First-principles data

MoRuAl [I4mm] was studied in MS2, where its electronic density of states near the Fermi level (within about 0.2 eV) equals 0.513 states/eV per atom and its average band velocity magnitude at E_F equals 4.364 10⁵ m/s.

Within MACE-MPA-0 (machine-learned potential), AlB2 [P6/mmm] (+2.4% uniaxial strain along [11-20]) is found to have an energy difference ΔE with respect to the unstrained lattice of 4.493 meV atom⁻¹ and a σ (uniaxial, tension positive) of 6.998 GPa.